Calculated properties

Fe1 Pd1 Ti6 [C2/m] was studied in DFT-r2SCAN, where its ħω_p equals 2.69 eV, its RMS Fermi velocity equals 2.31 ×10⁵ m/s, its ρλ equals 16.9 ×10⁻¹⁶ Ω m², its lowest free-carrier plasma energy equals 2.36 eV, its ωp,max equals 3.23 eV and its resistivity × MFP along the best axis equals 12.7 ×10⁻¹⁶ Ω m².

Within r2SCAN+rVV10, Ba1 Ir1 Sr3 [Cmcm] is found to have a ħω_p of 2.45 eV, an RMS Fermi velocity of 4.13 ×10⁵ m/s, a ρλ of 34.9 ×10⁻¹⁶ Ω m², a lowest free-carrier plasma energy of 2.13 eV, an ωp,max of 2.72 eV and a resistivity × MFP along the best axis of 28.7 ×10⁻¹⁶ Ω m².

Within DFT-r2SCAN, Zr2Co2Ge [C2/c] is found to have a ħω_p of 2.23 eV, an RMS Fermi velocity of 1.97 ×10⁵ m/s, a ρλ of 21.2 ×10⁻¹⁶ Ω m², a lowest free-carrier plasma energy of 1.97 eV, an ωp,max of 2.59 eV and a resistivity × MFP along the best axis of 16.9 ×10⁻¹⁶ Ω m².

As3 Ce4 [I4̄3d] was studied in r2SCAN+rVV10, where its ħω_p equals 1.21 eV, its RMS Fermi velocity equals 1.81 ×10⁵ m/s, its ρλ equals 68.2 ×10⁻¹⁶ Ω m² and its current spin polarization equals -18 %.

Within DFT-r2SCAN, Ca3 Co4 Ga4 [I4̄3m] is found to have a ħω_p of 1.25 eV, an RMS Fermi velocity of 2.14 ×10⁵ m/s and a ρλ of 73.2 ×10⁻¹⁶ Ω m².

Au2 Ge1 Sr1 Zn1 [Imm2] was studied in DFT-r2SCAN, where its ħω_p equals 4.91 eV, its RMS Fermi velocity equals 7.51 ×10⁵ m/s, its ρλ equals 17.0 ×10⁻¹⁶ Ω m², its lowest free-carrier plasma energy equals 4.20 eV, its ωp,max equals 5.44 eV and its resistivity × MFP along the best axis equals 15.2 ×10⁻¹⁶ Ω m².

Within DFT-r2SCAN, In2 Sc5 Ti1 [Amm2] is found to have a ħω_p of 1.82 eV, an RMS Fermi velocity of 2.54 ×10⁵ m/s, a ρλ of 42.3 ×10⁻¹⁶ Ω m², a lowest free-carrier plasma energy of 1.76 eV, an ωp,max of 1.86 eV and a resistivity × MFP along the best axis of 40.1 ×10⁻¹⁶ Ω m².

Au1 Er1 [Cmcm] was studied in DFT-r2SCAN, where its ħω_p equals 4.05 eV, its RMS Fermi velocity equals 4.74 ×10⁵ m/s, its ρλ equals 15.2 ×10⁻¹⁶ Ω m², its lowest free-carrier plasma energy equals 3.75 eV, its ωp,max equals 4.29 eV and its resistivity × MFP along the best axis equals 13.8 ×10⁻¹⁶ Ω m².

In1 Pd2 Pr2 [P4/mbm] was studied in DFT-r2SCAN, where its ħω_p equals 3.54 eV, its RMS Fermi velocity equals 4.39 ×10⁵ m/s, its ρλ equals 18.9 ×10⁻¹⁶ Ω m², its lowest free-carrier plasma energy equals 3.34 eV, its ωp,max equals 3.89 eV and its resistivity × MFP along the best axis equals 17.1 ×10⁻¹⁶ Ω m².

Within DFT-r2SCAN, Ir1 Mn3 Zr4 [P2/m] is found to have a ħω_p of 2.19 eV, an RMS Fermi velocity of 2.14 ×10⁵ m/s, a ρλ of 23.8 ×10⁻¹⁶ Ω m², a lowest free-carrier plasma energy of 1.76 eV, an ωp,max of 2.56 eV and a resistivity × MFP along the best axis of 18.3 ×10⁻¹⁶ Ω m².

Within DFT-r2SCAN, Ag1 Ge2 Y1 [P2₁/m] is found to have a ħω_p of 2.69 eV, an RMS Fermi velocity of 5.35 ×10⁵ m/s, a ρλ of 39.0 ×10⁻¹⁶ Ω m², a lowest free-carrier plasma energy of 2.52 eV, an ωp,max of 2.84 eV and a resistivity × MFP along the best axis of 34.9 ×10⁻¹⁶ Ω m².

Within DFT-r2SCAN, Co1 Fe3 [P4/nmm] is found to have a ħω_p of 6.04 eV, an RMS Fermi velocity of 6.53 ×10⁵ m/s, a ρλ of 10.9 ×10⁻¹⁶ Ω m², a lowest free-carrier plasma energy of 6.03 eV, an ωp,max of 6.06 eV and a resistivity × MFP along the best axis of 9.97 ×10⁻¹⁶ Ω m².

Rh1 Ru1 Ta6 [I4/mmm] was studied in DFT-r2SCAN, where its ħω_p equals 4.73 eV, its RMS Fermi velocity equals 5.29 ×10⁵ m/s, its ρλ equals 12.9 ×10⁻¹⁶ Ω m², its lowest free-carrier plasma energy equals 3.84 eV, its ωp,max equals 5.12 eV and its resistivity × MFP along the best axis equals 11.1 ×10⁻¹⁶ Ω m².

Within DFT-r2SCAN, Ag5 Sb1 Y6 [Immm] is found to have a ħω_p of 2.56 eV, an RMS Fermi velocity of 2.96 ×10⁵ m/s, a ρλ of 24.2 ×10⁻¹⁶ Ω m², a lowest free-carrier plasma energy of 2.27 eV, an ωp,max of 2.75 eV and a resistivity × MFP along the best axis of 22.5 ×10⁻¹⁶ Ω m².

Au1 Ca1 Pt1 Y1 [Amm2] was studied in DFT-r2SCAN, where its ħω_p equals 4.31 eV, its RMS Fermi velocity equals 5.03 ×10⁵ m/s, its ρλ equals 14.8 ×10⁻¹⁶ Ω m², its lowest free-carrier plasma energy equals 3.80 eV, its ωp,max equals 4.81 eV and its resistivity × MFP along the best axis equals 13.1 ×10⁻¹⁶ Ω m².

Nd2Pd3Ge5 [Ibam] was studied in DFT-r2SCAN, where its ħω_p equals 3.18 eV, its RMS Fermi velocity equals 4.81 ×10⁵ m/s, its ρλ equals 26.3 ×10⁻¹⁶ Ω m², its lowest free-carrier plasma energy equals 2.46 eV, its ωp,max equals 3.59 eV and its resistivity × MFP along the best axis equals 21.6 ×10⁻¹⁶ Ω m².

Within DFT-r2SCAN, Ca5 Ga2 N4 [Cmce] is found to have a ħω_p of 2.11 eV, an RMS Fermi velocity of 3.73 ×10⁵ m/s, a ρλ of 50.3 ×10⁻¹⁶ Ω m², a lowest free-carrier plasma energy of 0.35 eV, an ωp,max of 3.56 eV and a resistivity × MFP along the best axis of 17.6 ×10⁻¹⁶ Ω m².

Within DFT-r2SCAN, Fe3 Ge2 Mn3 [P6̄m2] is found to have a ħω_p of 3.12 eV, an RMS Fermi velocity of 3.01 ×10⁵ m/s, a ρλ of 17.2 ×10⁻¹⁶ Ω m², a lowest free-carrier plasma energy of 2.79 eV, an ωp,max of 3.69 eV and a resistivity × MFP along the best axis of 11.8 ×10⁻¹⁶ Ω m².

Sc2Ru5B2As [P4/mbm] was studied in DFT-r2SCAN, where its ħω_p equals 3.74 eV, its RMS Fermi velocity equals 3.65 ×10⁵ m/s, its ρλ equals 14.6 ×10⁻¹⁶ Ω m², its lowest free-carrier plasma energy equals 2.65 eV, its ωp,max equals 5.29 eV and its resistivity × MFP along the best axis equals 8.29 ×10⁻¹⁶ Ω m².

Y4Ga6Al7 [Im-3m] was studied in DFT-r2SCAN, where its ħω_p equals 4.24 eV, its RMS Fermi velocity equals 6.17 ×10⁵ m/s and its ρλ equals 18.8 ×10⁻¹⁶ Ω m².

Ni4 Pt1 W1 [F4̄3m] was studied in DFT-r2SCAN, where its ħω_p equals 3.37 eV, its RMS Fermi velocity equals 2.64 ×10⁵ m/s, its ρλ equals 12.1 ×10⁻¹⁶ Ω m² and its current spin polarization equals 1 %.

Nb5 O17 Sr5 [Pnnm] was studied in DFT-r2SCAN, where its ħω_p equals 1.41 eV, its RMS Fermi velocity equals 2.71 ×10⁵ m/s, its ρλ equals 86.8 ×10⁻¹⁶ Ω m², its lowest free-carrier plasma energy equals 0.14 eV, its ωp,max equals 2.42 eV and its resistivity × MFP along the best axis equals 31.9 ×10⁻¹⁶ Ω m².

Al1 Mo1 V2 [P4/mmm] was studied in DFT-r2SCAN, where its ħω_p equals 3.54 eV, its RMS Fermi velocity equals 3.11 ×10⁵ m/s, its ρλ equals 14.0 ×10⁻¹⁶ Ω m², its lowest free-carrier plasma energy equals 3.20 eV, its ωp,max equals 4.13 eV and its resistivity × MFP along the best axis equals 11.4 ×10⁻¹⁶ Ω m².

Within DFT-r2SCAN, Ti5Nb [Amm2] is found to have a ħω_p of 2.80 eV, an RMS Fermi velocity of 2.27 ×10⁵ m/s, a ρλ of 15.2 ×10⁻¹⁶ Ω m², a lowest free-carrier plasma energy of 2.17 eV, an ωp,max of 3.55 eV and a resistivity × MFP along the best axis of 9.46 ×10⁻¹⁶ Ω m².